First-principles data

* hexagonal tungsten monocarbide: r²SCAN+rVV10//rev-vdW-DF2 (remark: not checked against measurements) harmonic enthalpy of formation at 298 K -0.228 eV/atom
* palladium(IV) fluoride (Fdd2, No. 43): optB88-vdW//rev-vdW-DF2 (remark: not checked against measurements; counts from a falsely ferromagnetic state of an element) harmonic enthalpy of formation at 298 K (from solid Pd and F2 gas at 1 bar) -1.298 eV/atom
* rhodium bromide (C2/m, No. 12): RPBE//rev-vdW-DF2 (remark: not checked against measurements; has imaginary modes) harmonic enthalpy of formation at 298 K (from solid Rh and Br2 gas at 1 bar) -0.381 eV/atom
* rock-salt ScN (Fm-3m): r²SCAN+rVV10//rev-vdW-DF2 (remark: not checked against measurements; counts from a magnetic state of an element, which rev-vdW-DF2 finds nonmagnetic) harmonic enthalpy of formation at 298 K (from solid Sc and N2 gas at 1 bar) -2.263 eV/atom
* tetragonal Ni12P5: r²SCAN+rVV10//rev-vdW-DF2 (remark: not checked against measurements; has imaginary modes) harmonic enthalpy of formation at 298 K (from solid Ni and black phosphorus) -0.495 eV/atom
* Zn16Ti (Cmcm, No. 63): rev-vdW-DF2 (remark: not checked against measurements) harmonic enthalpy of formation at 298 K -0.056 eV/atom
* 3C-carborundum: r²SCAN+rVV10//rev-vdW-DF2 (remark: not checked against measurements) harmonic enthalpy of formation at 298 K -0.331 eV/atom
* VP2 (C2/m): rev-vdW-DF2 (remark: not checked against measurements) harmonic enthalpy of formation at 298 K (from solid V and black phosphorus) -0.656 eV/atom